Computed values

Compound  Space group  System  Method  Remark  Result
Zn2BO4H  P2_1  conduction-band electrons  HSE06+SOC  -  (PF/τ)_max (300 K) 2.9 ×10¹⁰ W/(m K² s); (PF/τ)_max (600 K) 8.1 ×10¹⁰ W/(m K² s); (PF/τ)_max (900 K) 15 ×10¹⁰ W/(m K² s)
SrTeS2  C2/c  holes in the valence band  r²SCAN+SOC  The undoped crystal's own electrons and holes change the coefficient by 10 μV/K or more up to 10¹⁹ per cm³ at 900 K, and the second set's often at heavier doping and lower temperature too. Those values, of which some even have their sign reversed, hang on the gap, and on giving electrons and holes the same relaxation time. r2SCAN usually makes a gap too narrow. HSE06 gives these bands a gap of 1.45 eV  (PF/τ)_max (300 K) 28 ×10¹⁰ W/(m K² s); (PF/τ)_max (600 K) 36 ×10¹⁰ W/(m K² s); (PF/τ)_max (900 K) 38 ×10¹⁰ W/(m K² s)
AlGaSrSe4  P4/nbm  holes in the valence band  HSE06+SOC  -  (PF/τ)_max (300 K) 15 ×10¹⁰ W/(m K² s); (PF/τ)_max (600 K) 30 ×10¹⁰ W/(m K² s); (PF/τ)_max (900 K) 41 ×10¹⁰ W/(m K² s)
defect chalcopyrite Ga2CdSe4  -  conduction-band electrons  r²SCAN+SOC  -  maximum power factor divided by relaxation time at 900 K with a Seebeck coefficient magnitude of at least 100 μV/K 8.2 ×10¹⁰ W/(m K² s)
AuBa2As  Fm-3m  holes in the valence band  HSE06+SOC  -  (PF/τ)_max (300 K) 38 ×10¹⁰ W/(m K² s); (PF/τ)_max (600 K) 99 ×10¹⁰ W/(m K² s); (PF/τ)_max (900 K) 150 ×10¹⁰ W/(m K² s)
grumiplucite (HgBi2S4)  -  holes in the valence band  HSE06+SOC  -  maximum power factor divided by relaxation time at 300 K with a Seebeck coefficient magnitude of at least 100 μV/K 4.4 ×10¹⁰ W/(m K² s)
orthorhombic MgGeN2  Pna2_1  conduction-band electrons  HSE06+SOC  -  (PF/τ)_max (300 K) 2.1 ×10¹⁰ W/(m K² s); (PF/τ)_max (600 K) 5.8 ×10¹⁰ W/(m K² s); (PF/τ)_max (900 K) 10 ×10¹⁰ W/(m K² s)
CuSrTeF  P4/nmm  holes in the valence band  r²SCAN+SOC  -  maximum power factor divided by relaxation time at 300 K with a Seebeck coefficient magnitude of at least 100 μV/K 5.6 ×10¹⁰ W/(m K² s); maximum power factor divided by relaxation time at 600 K with a Seebeck coefficient magnitude of at least 100 μV/K 19 ×10¹⁰ W/(m K² s)
Al2O3  C2/m  electrons  HSE06+SOC  -  (PF/τ)_max (300 K) 2.6 ×10¹⁰ W/(m K² s); (PF/τ)_max (600 K) 7.1 ×10¹⁰ W/(m K² s); (PF/τ)_max (900 K) 12 ×10¹⁰ W/(m K² s)
BaNiO3-type TiBaS3  -  conduction-band electrons  r²SCAN+SOC  The undoped crystal's own electrons and holes change the coefficient by 10 μV/K or more up to 10²⁰ per cm³ at 300 K, up to 10²⁰ at 600 K and up to 10²⁰ at 900 K, and the second set's often at heavier doping and lower temperature too. Those values hang on the overlap, and on giving electrons and holes the same relaxation time. r2SCAN can close a real gap. HSE06 gives these bands a gap of 0.17 eV  maximum power factor divided by relaxation time at 600 K with a Seebeck coefficient magnitude of at least 100 μV/K 19 ×10¹⁰ W/(m K² s)
IrSbAs  P2_1/c  conduction-band electrons  HSE06+SOC  -  (PF/τ)_max (300 K) 27 ×10¹⁰ W/(m K² s); (PF/τ)_max (600 K) 61 ×10¹⁰ W/(m K² s); (PF/τ)_max (900 K) 84 ×10¹⁰ W/(m K² s)
Pd(AsF6)2  P-1  electrons  r²SCAN+SOC  The undoped crystal's own electrons and holes change the coefficient by 10 μV/K or more up to 10¹⁸ per cm³ at 600 K and up to 10¹⁹ at 900 K, and the second set's often at heavier doping and lower temperature too. Those values hang on the gap, and on giving electrons and holes the same relaxation time. r2SCAN usually makes a gap too narrow. HSE06 gives these bands a gap of 2.97 eV; The electrons are so heavy that they may hop rather than move in bands, which the calculation assumes  (PF/τ)_max (300 K) 10 ×10¹⁰ W/(m K² s); (PF/τ)_max (600 K) 12 ×10¹⁰ W/(m K² s); (PF/τ)_max (900 K) 11 ×10¹⁰ W/(m K² s)
SnAg2BaSe4  I222  holes in the valence band  HSE06+SOC  -  (PF/τ)_max (300 K) 2.7 ×10¹⁰ W/(m K² s); (PF/τ)_max (600 K) 7.3 ×10¹⁰ W/(m K² s); (PF/τ)_max (900 K) 13 ×10¹⁰ W/(m K² s)
Bi2Si2O7  C2/m  holes  HSE06+SOC  -  (PF/τ)_max (300 K) 8.7 ×10¹⁰ W/(m K² s); (PF/τ)_max (600 K) 21 ×10¹⁰ W/(m K² s); (PF/τ)_max (900 K) 32 ×10¹⁰ W/(m K² s)
MgTe2O5  Pbcn  holes in the valence band  HSE06+SOC  -  (PF/τ)_max (300 K) 4.4 ×10¹⁰ W/(m K² s); (PF/τ)_max (600 K) 12 ×10¹⁰ W/(m K² s); (PF/τ)_max (900 K) 20 ×10¹⁰ W/(m K² s)
ScOF  P2_1/c  conduction-band electrons  r²SCAN+SOC  The electrons are so heavy that they may hop rather than move in bands, which the calculation assumes  (PF/τ)_max (300 K) 17 ×10¹⁰ W/(m K² s); (PF/τ)_max (600 K) 22 ×10¹⁰ W/(m K² s); (PF/τ)_max (900 K) 22 ×10¹⁰ W/(m K² s)
Bi2GeO5  Cmc2_1  conduction-band electrons  r²SCAN+SOC  -  (PF/τ)_max (300 K) 4.0 ×10¹⁰ W/(m K² s); (PF/τ)_max (600 K) 11 ×10¹⁰ W/(m K² s); (PF/τ)_max (900 K) 18 ×10¹⁰ W/(m K² s)
SrCuAs  P63/mmc  electrons  r²SCAN+SOC  The undoped crystal's own electrons and holes change the coefficient by 10 μV/K or more up to 10¹⁹ per cm³ at 300 K, up to 10²⁰ at 600 K and up to 10²⁰ at 900 K, and the second set's often at heavier doping and lower temperature too. Those values, of which some even have their sign reversed, hang on the gap, and on giving electrons and holes the same relaxation time. r2SCAN usually makes a gap too narrow. HSE06 gives these bands a gap of 0.49 eV  (PF/τ)_max (300 K) 16 ×10¹⁰ W/(m K² s); (PF/τ)_max (600 K) 39 ×10¹⁰ W/(m K² s); (PF/τ)_max (900 K) 68 ×10¹⁰ W/(m K² s)
GaInTe3  Cc  conduction-band electrons  r²SCAN+SOC  The undoped crystal's own electrons and holes change the coefficient by 10 μV/K or more up to 10¹⁸ per cm³ at 900 K, and the second set's often at heavier doping and lower temperature too. Those values hang on the gap, and on giving electrons and holes the same relaxation time. r2SCAN usually makes a gap too narrow. HSE06 gives these bands a gap of 1.18 eV  maximum power factor divided by relaxation time at 600 K with a Seebeck coefficient magnitude of at least 100 μV/K 34 ×10¹⁰ W/(m K² s)
TaAgF6  P4_2/mcm  conduction-band electrons  HSE06+SOC  The electrons are so heavy that they may hop rather than move in bands, which the calculation assumes  (PF/τ)_max (300 K) 3.7 ×10¹⁰ W/(m K² s); (PF/τ)_max (600 K) 4.4 ×10¹⁰ W/(m K² s); (PF/τ)_max (900 K) 3.7 ×10¹⁰ W/(m K² s)
ferroelectric CsH2PO4  -  holes in the valence band  r²SCAN+SOC  The holes are so heavy that they may hop rather than move in bands, which the calculation assumes  (PF/τ)_max (300 K) 8.0 ×10¹⁰ W/(m K² s); (PF/τ)_max (600 K) 9.9 ×10¹⁰ W/(m K² s); (PF/τ)_max (900 K) 9.1 ×10¹⁰ W/(m K² s)
SnZnSbP  Cc  holes in the valence band  HSE06+SOC  -  maximum power factor divided by relaxation time at 300 K with a Seebeck coefficient magnitude of at least 100 μV/K 3.8 ×10¹⁰ W/(m K² s); maximum power factor divided by relaxation time at 600 K with a Seebeck coefficient magnitude of at least 100 μV/K 17 ×10¹⁰ W/(m K² s); maximum power factor divided by relaxation time at 900 K with a Seebeck coefficient magnitude of at least 100 μV/K 40 ×10¹⁰ W/(m K² s)
ZnCu2GeTe2S2  C2  holes in the valence band  r²SCAN+SOC  The undoped crystal's own electrons and holes change the coefficient by 10 μV/K or more up to 10¹⁹ per cm³ at 600 K and up to 10²⁰ at 900 K, and the second set's often at heavier doping and lower temperature too. Those values, of which some even have their sign reversed, hang on the gap, and on giving electrons and holes the same relaxation time. r2SCAN usually makes a gap too narrow. HSE06 gives these bands a gap of 0.93 eV  maximum power factor divided by relaxation time at 300 K with a Seebeck coefficient magnitude of at least 100 μV/K 9.3 ×10¹⁰ W/(m K² s)
MoGaO4F  P4/nmm  holes in the valence band  r²SCAN+SOC  -  (PF/τ)_max (300 K) 7.7 ×10¹⁰ W/(m K² s); (PF/τ)_max (600 K) 21 ×10¹⁰ W/(m K² s); (PF/τ)_max (900 K) 29 ×10¹⁰ W/(m K² s)
NaMg(SO4)F·2H2O  P2_1/m  holes in the valence band  HSE06+SOC  The holes are so heavy that they may hop rather than move in bands, which the calculation assumes  (PF/τ)_max (300 K) 6.1 ×10¹⁰ W/(m K² s); (PF/τ)_max (600 K) 7.0 ×10¹⁰ W/(m K² s); (PF/τ)_max (900 K) 6.7 ×10¹⁰ W/(m K² s)
CsNdTa2O7  P4/mmm  electrons  DFT-HSE06  -  (PF/τ)_max (300 K) 5.2 ×10¹⁰ W/(m K² s); (PF/τ)_max (600 K) 11 ×10¹⁰ W/(m K² s); (PF/τ)_max (900 K) 20 ×10¹⁰ W/(m K² s)
stannite-type ZnCu2GeTe4  -  conduction-band electrons  HSE06+SOC  -  (PF/τ)_max (300 K) 3.7 ×10¹⁰ W/(m K² s); (PF/τ)_max (600 K) 11 ×10¹⁰ W/(m K² s); (PF/τ)_max (900 K) 20 ×10¹⁰ W/(m K² s)
LaY3O6  C2  electrons  r²SCAN+SOC  -  (PF/τ)_max (300 K) 3.1 ×10¹⁰ W/(m K² s); (PF/τ)_max (600 K) 7.9 ×10¹⁰ W/(m K² s); (PF/τ)_max (900 K) 12 ×10¹⁰ W/(m K² s)
SnCaBa2Te4  P2/m  holes in the valence band  HSE06+SOC  -  (PF/τ)_max (300 K) 19 ×10¹⁰ W/(m K² s); (PF/τ)_max (600 K) 27 ×10¹⁰ W/(m K² s); (PF/τ)_max (900 K) 29 ×10¹⁰ W/(m K² s)
Ga4As3P  P-43m  conduction-band electrons  HSE06+SOC  -  maximum power factor divided by relaxation time at 300 K with a Seebeck coefficient magnitude of at least 100 μV/K 13 ×10¹⁰ W/(m K² s)
SnCdSbAs  Cc  holes in the valence band  r²SCAN+SOC  The undoped crystal's own electrons and holes change the coefficient by 10 μV/K or more up to 10¹⁹ per cm³ at 300 K, up to 10¹⁹ at 600 K and up to 10²⁰ at 900 K, and the second set's often at heavier doping and lower temperature too. Those values, of which some even have their sign reversed, hang on the gap, and on giving electrons and holes the same relaxation time. r2SCAN usually makes a gap too narrow. HSE06 gives these bands a gap of 0.09 eV  (PF/τ)_max (300 K) 5.1 ×10¹⁰ W/(m K² s); (PF/τ)_max (600 K) 19 ×10¹⁰ W/(m K² s); (PF/τ)_max (900 K) 38 ×10¹⁰ W/(m K² s)
Ga3InO6  Cm  holes in the valence band  r²SCAN+SOC  -  (PF/τ)_max (300 K) 22 ×10¹⁰ W/(m K² s); (PF/τ)_max (600 K) 37 ×10¹⁰ W/(m K² s); (PF/τ)_max (900 K) 43 ×10¹⁰ W/(m K² s)